DFT results

| compound | case | theory | remark | initial-state In 1s core-level shift (CLS) from the mean In binding energy in the defect-free film [eV] | In 1s BE shift (initial state only, same atom, defective minus pristine) [eV] |
|---|---|---|---|---|---|
| a-In-Ga-O (cation ratio In:Ga = 1:2) | In atom (bonded to 5 O; to 6 O without the defect; 2.37 Å from the defect) at an O vacancy (charge +2; the missing O was bonded to 3 In and 1 Ga; nearest metals Ga at 2.3 Å, In at 2.3 Å, In at 2.4 Å, In at 2.7 Å and Ga at 2.9 Å) | r²SCAN | not checked against measurements; a learned potential made the glass; without the cell's charged background, about 0.2 eV higher per unit of positive charge; with the core hole its sign may differ | 0.45 | 0.11 |